Calculated properties

## a-SiO2 with a surface OH coverage of 4.1 per nm², reaction O-H* + Mo(PhEt)2 → O-Mo(PhEt)(PhEt·H)* (Mo(PhEt)2 = bis(ethylbenzene)molybdenum) at a full inhibitor layer of bis(dimethylamino)dimethylsilane (bound by SiMe2(NMe2)2 + H* → SiC4H12N* + C2H7N; 2.1 per nm²), 1.45 nm² periodic slab, gas held at 10 Pa
transition-state theory on HSE06-D3(BJ)//r2SCAN+rVV10 results
remark: not checked against measurements; one patch of a glass that a learned potential made; the product can fall back, so it assumes a further step that takes 1 s; the slab has a lower form; with estimated vibrations
log10 of the net rate per site in s⁻¹ at 150 °C, ignoring competing reactions: -27.5
log10 of the net rate per site in s⁻¹ at 250 °C, ignoring competing reactions: -25.2
log10 of the net rate per site in s⁻¹ at 350 °C, ignoring competing reactions: -23.7